Relaxed structures from a DFT study of the aqueous cleavage of the Si-Br bond of Si(SiH3)3-Br (a cluster model of silicon after a halogen's etch) by water; 4 further explicit waters

They can include metastable forms and fragments. Learned potentials proposed many of the starting structures.

The reactants' complex (1 Br, 19 H, 5 O and 4 Si atoms, singlet), relaxed in B3LYP-D4 in a continuum of water:
29
pbc="F F F"
Si 2.768 -1.145 1.474
Si 0.544 -0.728 2.097
Si -0.286 1.394 1.541
Si -0.918 -2.559 2.004
Br 0.633 -0.459 4.441
O -2.238 -0.536 -0.82
O 0.009 2.632 -2.853
O -2.502 1.843 -2.123
O 1.815 0.763 -2.05
O 0.439 -1.051 -0.627
H 3.644 -1.185 2.674
H 3.252 -0.069 0.571
H 2.871 -2.449 0.77
H 0.583 2.402 2.203
H -1.664 1.531 2.081
H -0.301 1.659 0.085
H -1.02 -3.161 0.652
H -0.417 -3.593 2.949
H -2.268 -2.128 2.453
H -2.685 -1.281 -1.248
H -1.279 -0.775 -0.815
H -0.909 2.352 -2.602
H -0.014 2.745 -3.815
H -2.869 2.464 -1.475
H -2.434 0.979 -1.641
H 2.423 1.211 -1.444
H 1.177 1.463 -2.347
H 0.957 -0.395 -1.17
H 0.687 -1.925 -0.964

The products' complex (1 Br, 19 H, 5 O and 4 Si atoms, singlet), relaxed in B3LYP-D4 in a continuum of water:
29
pbc="F F F"
Si 2.691 -0.055 -0.265
Si 0.779 0.612 -1.467
Si 1.317 2.481 -2.788
Si 0.151 -1.169 -2.871
Br -2.945 -0.951 -0.486
O -3.288 -0.284 2.746
O -0.488 -2.376 1.236
O -0.764 -0.633 3.117
O -0.429 1.066 -0.385
O 0.09 1.596 2.234
H 3.102 0.989 0.712
H 3.815 -0.291 -1.211
H 2.433 -1.316 0.484
H 1.733 3.627 -1.935
H 2.441 2.139 -3.7
H 0.151 2.908 -3.609
H -1.059 -0.862 -3.674
H -0.059 -2.433 -2.122
H 1.292 -1.371 -3.808
H -3.335 -0.49 1.782
H -3.866 -0.936 3.176
H -1.162 -2.056 0.593
H 0.355 -2.365 0.755
H -1.78 -0.507 3.063
H -0.555 -1.331 2.397
H -0.358 0.263 2.797
H -1.246 0.505 -0.373
H -0.058 1.489 1.26
H 1.041 1.752 2.342

An intermediate (1 Br, 19 H, 5 O and 4 Si atoms, singlet), relaxed in B3LYP-D4 in a continuum of water:
29
pbc="F F F"
Si 0.268 -1.219 1.717
Si -0.235 1.024 1.275
Si -2.399 1.744 1.798
Si 1.504 2.573 1.498
Br -0.031 1.121 4.157
O 1.709 0.566 -1.957
O -2.196 -0.441 -1.58
O -0.843 -2.445 -2.766
O -0.38 1.021 -0.554
O 1.822 -2.166 -2.014
H 1.592 -1.362 2.375
H -0.772 -1.853 2.567
H 0.324 -1.99 0.44
H -2.374 3.057 2.49
H -3.195 1.913 0.546
H -3.107 0.753 2.645
H 2.671 1.977 2.193
H 1.053 3.782 2.232
H 1.967 3.017 0.149
H 1.842 -0.414 -1.972
H 2.512 0.936 -1.558
H -2.766 -0.81 -0.887
H -1.731 -1.221 -1.99
H 0.105 -2.405 -2.501
H -1.139 -3.332 -2.509
H -1.129 0.441 -0.968
H 2.486 -2.582 -2.586
H 1.972 -2.543 -1.131
H 0.472 0.857 -1.108
